Calculated properties

1. CoMn₂RhSi₂Ti₂ in P-4m2: r²SCAN Vzz(Ti) 0.68 ×10²¹ V/m², EFG asymmetry parameter η at the Ti site 0.89, size of the Ti NMR quadrupolar coupling CQ 4.05 MHz, highest Ti NQR frequency 0.795 MHz, Vzz(Co) -0.58 ×10²¹ V/m², EFG asymmetry parameter η at the Co site 0.00
2. Se₃SnSr in P2₁/c: r2SCAN+rVV10 Vzz(Sr) -4.63 ×10²¹ V/m², EFG asymmetry parameter η at the Sr site 0.32, size of the Sr NMR quadrupolar coupling CQ 34.2 MHz, highest Sr NQR frequency 5.65 MHz, Vzz(Sn) -7.67 ×10²¹ V/m², EFG asymmetry parameter η at the Sn site 0.34
3. At₂Gd₂Si in P-3m1: r2SCAN+rVV10 Vzz(Gd) 0.134 ×10²¹ V/m², EFG asymmetry parameter η at the Gd site 0.83, size of the Gd NMR quadrupolar coupling CQ 4.11 MHz, highest Gd NQR frequency 2.28 MHz, Vzz(Si) -0.018 ×10²¹ V/m², EFG asymmetry parameter η at the Si site 0.37
4. Ag₂Au₃Sr₃ in Cmcm: r²SCAN Vzz(Ag) 6.09 ×10²¹ V/m², EFG asymmetry parameter η at the Ag site 0.02
5. Cl₂Fe₂O₅Sr₃ in I4/mmm: r2SCAN+U Vzz(Fe) 5.64 ×10²¹ V/m², EFG asymmetry parameter η at the Fe site 0.00, Vzz(Cl) 0.91 ×10²¹ V/m², EFG asymmetry parameter η at the Cl site 0.00, size of the Cl NMR quadrupolar coupling CQ 1.80 MHz, highest Cl NQR frequency 0.901 MHz
6. AgInMg in I4mm: r²SCAN Vzz(In) -10.6 ×10²¹ V/m², EFG asymmetry parameter η at the In site 0.00, size of the In NMR quadrupolar coupling CQ 197 MHz, highest In NQR frequency 32.9 MHz
7. SnS2 in R-3m: r2SCAN+rVV10 Vzz(Sn) 1.05 ×10²¹ V/m², EFG asymmetry parameter η at the Sn site 0.00
8. KMo₂O₈Pu in P-3m1: r2SCAN+U Vzz(K) -2.38 ×10²¹ V/m², EFG asymmetry parameter η at the K site 0.00, size of the K NMR quadrupolar coupling CQ 3.46 MHz, highest K NQR frequency 1.73 MHz, Vzz(Mo) -0.018 ×10²¹ V/m², EFG asymmetry parameter η at the Mo site 0.31
9. KAlSiO4 in P31c: r²SCAN Vzz(K) -1.18 ×10²¹ V/m², EFG asymmetry parameter η at the K site 0.00, size of the K NMR quadrupolar coupling CQ 1.72 MHz, highest K NQR frequency 0.860 MHz, Vzz(Al) 0.41 ×10²¹ V/m², EFG asymmetry parameter η at the Al site 0.00
10. Ba2CuGaS4 in P21/m: r²SCAN Vzz(Cu) -3.40 ×10²¹ V/m², EFG asymmetry parameter η at the Cu site 0.11, size of the Cu NMR quadrupolar coupling CQ 18.1 MHz, highest Cu NQR frequency 9.06 MHz, Vzz(Ga) -0.119 ×10²¹ V/m², EFG asymmetry parameter η at the Ga site 0.75
11. Cl₇In₃S in P3m1: r2SCAN+rVV10 Vzz(In) -3.32 ×10²¹ V/m², EFG asymmetry parameter η at the In site 0.19, size of the In NMR quadrupolar coupling CQ 62.0 MHz, highest In NQR frequency 10.3 MHz, Vzz(S) -3.62 ×10²¹ V/m², EFG asymmetry parameter η at the S site 0.00
12. Cu₂Ge₄La₃Ru₂ in Immm: r²SCAN Vzz(Ru) 7.28 ×10²¹ V/m², EFG asymmetry parameter η at the Ru site 0.07, size of the Ru NMR quadrupolar coupling CQ 81.0 MHz, highest Ru NQR frequency 24.3 MHz, Vzz(Cu) 6.21 ×10²¹ V/m², EFG asymmetry parameter η at the Cu site 0.31
13. C24H34N2O10 in P-1: r2SCAN+rVV10 Vzz(N) 2.35 ×10²¹ V/m², EFG asymmetry parameter η at the N site 0.33, size of the N NMR quadrupolar coupling CQ 1.16 MHz, highest N NQR frequency 0.966 MHz
14. AgNa₄ in I4₁/a: r²SCAN Vzz(Na) 0.44 ×10²¹ V/m², EFG asymmetry parameter η at the Na site 0.60, size of the Na NMR quadrupolar coupling CQ 1.10 MHz, highest Na NQR frequency 0.582 MHz, Vzz(Ag) -0.32 ×10²¹ V/m², EFG asymmetry parameter η at the Ag site 0.00
15. Ni₃RhY₂ in R-3m: r²SCAN Vzz(Y) 0.82 ×10²¹ V/m², EFG asymmetry parameter η at the Y site 0.00, Vzz(Ni) -2.88 ×10²¹ V/m², EFG asymmetry parameter η at the Ni site 0.44, size of the Ni NMR quadrupolar coupling CQ 11.3 MHz, highest Ni NQR frequency 5.82 MHz
16. C₂NaNiO₆ in R-3: r2SCAN+U Vzz(Na) -0.88 ×10²¹ V/m², EFG asymmetry parameter η at the Na site 0.00, size of the Na NMR quadrupolar coupling CQ 2.21 MHz, highest Na NQR frequency 1.11 MHz, Vzz(Ni) 0.02 ×10²¹ V/m², Vzz(C) 2.97 ×10²¹ V/m²